First-principles data

- In4AsP3S8Se8 in C2, no. 5: PET-OMat-S+D3(BJ) (machine-learned potential) formation energy -0.3 eV/atom
- Ca3Ag3AsSb2 in P-62m, no. 189: DFT-PBEsol elastic constant C44 39.78 GPa, Poisson's ratio (Hill average) 0.256, longitudinal speed of sound in a polycrystal 4.229 km/s, transverse speed of sound in a polycrystal 2.424 km/s, elastic Debye temperature 282.3 K
- ScPt12Sn3 in P4/mmm, no. 123: HISS density of states within about 0.4 eV of the Fermi level 0.330 states/eV per atom
- NbTi2SiC4 in P3m1, no. 156, boron substituting for carbon (BC) (next to 3 Si and 1 Ti), 1 in every 16 substituted: r²SCAN+SOC (remark: doubtful: it includes the strain energy of another functional's geometry) substitution energy 0.9 eV
- Nb3CoC4 in Pm-3m, no. 221: PET-OMat-S (machine-learned potential) volume 11 Å³/atom
- Ta3WS7Se in Cm, I substituting for S (site 6 of 7), 1 in 21: rev-vdW-DF2 density of states within about 0.4 eV of the Fermi level 0.488 states/eV per atom
- (100)-oriented ordered MgS0.2Te0.8 surface in I-4m2, no. 119, 9.0-Å-thick slab: DFT-HSE06 (remark: doubtful: the cells may differ in a second way, such as a distortion that only some of them made, so their differences needn't come from the stated change) electron affinity 3.1 eV
- Zr2TiVS8 in P-3m1, no. 164, neutral interstitial hydrogen atom (H(i)), supercell of 36 atoms: r²SCAN+D3(BJ) (remark: doubtful: the moment doesn't fit the electron count, so bands are partly filled on this k-mesh) net spin moment of the cell 3.209 μB, largest spin moment on one atom 1.365 μB
- La2Ni in C2/m, (110) surface, 14.0 Å film: DFT-r2SCAN (remark: doubtful: the cells may differ in a second way, such as a distortion that only some of them made, so their differences needn't come from the stated change) work function 2.8 eV
- CrO2F2 in P21/c, no. 14, niobium substituting for chromium (NbCr), 1 in every 8 substituted: rVV10 net spin moment of the cell 1 μB, largest spin moment on one atom 0.480 μB
- inverse Heusler Fe2CoAl, germanium substituting for aluminum (GeAl), 1 in every 8 substituted: DFT-PBEsol lattice constant a 5.624 Å, mean distance from the doped site to its 8 nearest neighbours 2.421 Å, change in volume per atom -0.130 %
- Zn3Al3Ga2 in R-3m, no. 166: HISS (remark: doubtful: it relaxed to a cell whose proportions differ from the given one's by over 8%) calculated band gap 0.0 eV
- Mg3Zr2Ga3 in Pmmm, no. 47, lithium substituting for magnesium (LiMg) (site 1 of 3), 1 in every 12 substituted: DFT-PBEsol density of states within about 0.4 eV of the Fermi level 0.352 states/eV per atom
- K2RuOsO2Cl8 in P-1, no. 2: OFR2 net magnetic moment 0.1 μB/atom
- AgIn5, (010) film, about 13 Å thick: WC (remark: doubtful) density of states within about 0.2 eV of the Fermi level 0.398 states/eV per atom
- Cs4AgI3 in Cmmm, no. 65, tellurium substituting for iodine (TeI) (site 2 of 2), 1 in every 12 substituted: r²SCAN+D4 (remark: doubtful: it includes the strain energy of another functional's geometry) substitution energy 2.6 eV